Simulation summary

At the TASK level, Lu3PBi2 [P-3m1] (-2.25% biaxial strain in the (0001) plane, other dimensions held) shows an electronic density of states near the Fermi level (within about 0.2 eV) of 0.160 states/eV per atom.
At the GGA-PBEsol level, NbTiSe4 [Cmmm] shows an electronic density of states near the Fermi level (within about 0.2 eV) of 0.532 states/eV per atom.
According to r²SCAN+rVV10, Co4AgCu [Amm2] has an electronic density of states near the Fermi level (within about 0.2 eV) of 0.651 states/eV per atom, a near-E_F spin polarization of -58.41 % and a largest local magnetic moment (spin contribution) of 2.023 μB.
At the r²SCAN level, Ba2MnNbO6 [Fm-3m] (remark: not the ground state) shows an electronic density of states near the Fermi level (within about 0.2 eV) of 0.171 states/eV per atom, a near-E_F spin polarization of 100 % and a largest local magnetic moment (spin contribution) of 3.776 μB.